Calculations on orthorhombic V2FeCo2 [Cmc2_1, #36] with r²SCAN yield a V_zz at the Fe nucleus of -2.29 ×10²¹ V/m² and a Fe-site field-gradient asymmetry parameter of 0.91.
Calculations on Ni2WSe4 [I-42m] with r2SCAN+rVV10 yield a V_zz at the Ni nucleus of -5.10 ×10²¹ V/m², a Ni-site field-gradient asymmetry parameter of 0.14, a magnitude of the Ni quadrupole coupling constant of 20.0 MHz, a highest pure quadrupole resonance frequency of nickel of 10.0 MHz, a V_zz at the W nucleus of 17.5 ×10²¹ V/m² and a W-site field-gradient asymmetry parameter of 0.00.
Calculations on triclinic C12H8AgF3N2O4S [P-1, #2] with r2SCAN+rVV10 yield a CBM effective mass of 9.10 mₑ.
With r2SCAN+U, we obtain for trigonal USnCl6 [P-31c, #163] an absolute local spin moment on U including SOC of 1.78 μ_B and a total spin mag. moment incl. SO coupling of 1.90 μB per formula unit.
With r2SCAN+rVV10, we obtain for tetragonal ordered AgI0.25Br0.75 [I-42m, #121] an electron mass m* in the basal (ab) plane of 0.24 mₑ and an electron effective mass along c of 0.23 mₑ.
Calculations on tetragonal CePd2P2 [I4/mmm, #139] with r²SCAN yield a reflectivity at 450 nm of 40 %, a reflectivity at 550 nm of 50 %, a reflectivity at 633 nm of 49 % and a reflectivity at 650 nm of 50 %.
Calculations on orthorhombic CeDyS3 [Pnma, #62] with HSE06 (remark: 4f levels left out) yield a calculated bandgap energy of 1.5 eV.
With r2SCAN+rVV10, we obtain for Ba2SeS [Pmmn] a band gap pressure coefficient of -40.8 meV/GPa, a calculated dE_g/d ln V of 1.78 eV, a calculated change in the smallest direct energy gap per unit volumetric strain of 1.78 eV and a bulk modulus B of 43.5 GPa.
Calculations on tetragonal La4ZrAs5 [I4, #79] with r2SCAN+rVV10 yield a mean Bader effective charge Q_B of La of 1.62 e, a mean Bader effective charge Q_B of Zr of 1.79 e and a mean Bader effective charge Q_B of As of -1.65 e.
Calculations on monoclinic Sc6PtGe2Se3 [C2/m, #12] with r²SCAN yield a μ_0M of 0.022 T and a spin polarization at E_F of -19 %.
Calculations on TiPd2Pt9 [P4/mmm] with r²SCAN yield a B_0 of 251 GPa.
Calculations on rhombohedral PrHBrCl [R3m, #160] with r2SCAN+rVV10 (remark: 4f levels left out) yield a calculated smallest direct gap of 4.34 eV.